Within r2SCAN+rVV10//rev-vdW-DF2, SiH<sub>2</sub>Cl<sub>2</sub> adsorbed on the Si-terminated TaSi<sub>2</sub>(10-12) surface pre-covered by 6.5 I nm⁻² (cell cross-section 1.53 nm^2) (remark: the same calculation in rev-vdW-DF2 missed its lab check on clean surfaces; the surface itself rearranges; an adsorbed state may be short-lived; it may split as it lands; the search may have missed a lower arrangement of the layer) is found to have a ΔE<sub>ads</sub> (negative for stable adsorption) of -0.41 eV.

Within r2SCAN+rVV10//rev-vdW-DF2, H<sub>2</sub>O(ad) on a Ru(0001) slab preloaded with 2.5 acac ligands per nm² (1.59 nm² cell, acac: acetylacetonate) (remark: the same calculation in rev-vdW-DF2 missed its lab check on clean surfaces) is found to have a ΔE<sub>ads</sub> (negative for stable adsorption) of -1.55 eV.

Within rev-vdW-DF2, Co(acac)2 adsorbed on Co/Si-terminated CoSi(100) precovered with 2.6 N(CH3)2 per nm² (1.56 nm² cell, acac: acetylacetonate) (remark: this method missed its lab check on clean surfaces) is found to have a ΔE<sub>ads</sub> (negative for stable adsorption) of -1.24 eV and a coverage-induced change in adsorption energy from the clean surface (positive if weaker) of 1.66 eV.

Within RPBE//rev-vdW-DF2, the Ni(CO)<sub>4</sub> adsorbate on the Al/Ni-terminated NiAl(110) facet (remark: the same calculation in rev-vdW-DF2 missed its lab check) is found to have a ΔE<sub>ads</sub> (negative for stable adsorption) of -0.40 eV and an E<sub>f</sub> (vs. Ni(s), CH<sub>4</sub>(g), H<sub>2</sub>O(g), H<sub>2</sub>(g)) of 7.82 eV.

CoCp(CO)2 adsorbed on GaN(0001), with NH2 on three in four of the top Ga atoms and NH3 on the rest (coverage 0.95 per nm², intact) was studied in rev-vdW-DF2//r2SCAN+rVV10 (remark: not checked against measurements; the slab has an unscreened polarization field), where its binding energy to the surface (negative if bound) equals -0.50 eV.

CH<sub>3</sub>CH<sub>2</sub>I adsorbed on the Mo(110) surface precovered with 8.9 × 10^14 Cl atoms/cm² (cell cross-section 1.12 nm^2) was studied in RPBE//rev-vdW-DF2 (remark: the same calculation in rev-vdW-DF2 missed its lab check on clean surfaces), where its ΔE<sub>ads</sub> (negative for stable adsorption) equals 0.22 eV.

Within rev-vdW-DF2, Ti(NMe2)4 adsorbed on bare Cu(100) (coverage 0.99 per nm², intact) (remark: the same calculation in r2SCAN+rVV10 missed its lab check) is found to have a binding energy to the surface (negative if bound) of -1.27 eV.

CO adsorbed on Al/Co-terminated CoAl(110) precovered with 6.6 CO per nm² (0.91 nm² cell) was studied in rev-vdW-DF2 (remark: this method missed its lab check on clean surfaces), where its ΔE<sub>ads</sub> (negative for stable adsorption) equals -1.71 eV and its coverage-induced change in adsorption energy from the clean surface (positive if weaker) equals 0.58 eV.

NO adsorbed on a β-Si<sub>3</sub>N<sub>4</sub>(0001) surface terminated with 6.0 OH nm⁻² and 6.0 NH nm⁻² (molecular adsorbate, areal density 0.67 nm⁻²) was studied in HSE06-D3//r2SCAN+rVV10 (remark: not checked against measurements; the surface is metastable, as it has a lower form), where its binding energy to the surface (negative if bound) equals -0.18 eV.

Within optB88-vdW//rev-vdW-DF2, RhCp(CO)2 adsorbed on Rh(211) precovered with 11.2 H per nm² (cell cross-section 1.78 nm^2) (remark: the same calculation in rev-vdW-DF2 missed its lab check on clean surfaces; an adsorbate's ring lies on the surface, and has nearly left its metal) is found to have a ΔE<sub>ads</sub> (negative for stable adsorption) of -3.37 eV.

Within rev-vdW-DF2, Ti(CH3)Cl3 adsorbed on Al-terminated γ-TiAl(110) precovered with 3.7 CH3CH(CH2)CH3 per nm² (cell cross-section 1.37 nm^2) (remark: this method missed its lab check on clean surfaces; the layer rearranges into a higher form than its reference, and a lower one may exist; may include a further rebuilding of the surface) is found to have a ΔE<sub>ads</sub> (negative for stable adsorption) of -0.42 eV and a coverage-induced change in adsorption energy from the clean surface (positive if weaker) of 1.94 eV.

Within optB88-vdW//rev-vdW-DF2, Ir(acac)(CO)2 adsorbed on Ir(111) precovered with 5.6 NH per nm² (1.61 nm² cell, acac: acetylacetonate) (remark: the same calculation in rev-vdW-DF2 missed its lab check on clean surfaces; the layer has a lower arrangement that the search missed; the search may have missed a lower arrangement of the layer) is found to have a ΔE<sub>ads</sub> (negative for stable adsorption) of -2.46 eV.

Within rev-vdW-DF2//r2SCAN+rVV10, Ta(NtBu)(NEt2)3 adsorbed on bare β-Ga2O3(010) (molecular adsorbate, areal density 0.49 nm⁻²) (remark: not checked against measurements; the surface is metastable, as it has a lower form) is found to have a binding energy to the surface (negative if bound) of -3.23 eV.

O<sub>2</sub> on clean Ag(111) (molecular adsorbate, areal density 0.87 nm⁻²) was studied in r2SCAN+rVV10 (remark: this method missed its lab check), where its binding energy to the surface (negative if bound) equals -0.25 eV.

Within HSE06-D3//r2SCAN+rVV10, aniline adsorbed on hydroxylated α-Al2O3(1-102), with 4.1 terminal OH and 4.1 bridging OH per nm² (molecular adsorbate, areal density 0.82 nm⁻²) (remark: not checked against measurements) is found to have a binding energy to the surface (negative if bound) of -2.13 eV.

Within RPBE//rev-vdW-DF2, atomic I adsorbed on Al-terminated θ-CuAl2(001) precovered with 6.8 CH3 per nm² (cell cross-section 1.46 nm^2) (remark: the same calculation in rev-vdW-DF2 missed its lab check on clean surfaces; the surface itself rearranges; the layer rearranges into a higher form than its reference, and a lower one may exist) is found to have a ΔE<sub>ads</sub> (negative for stable adsorption) of -1.50 eV and a coverage-induced change in adsorption energy from the clean surface (positive if weaker) of 0.88 eV.